[r2SCAN] RaSnWO6 (P63/mmc): heat of formation = -2.14 eV per atom
[r2SCAN] Cu3ScO6 (P63mc): heat of formation = -1.38 eV per atom
[r²SCAN+rVV10] NiGaAlS4 (P4122, #91): heat of formation = -0.91 eV per atom
[r²SCAN+rVV10] Te2S (C2, #5): heat of formation = 0.02 eV per atom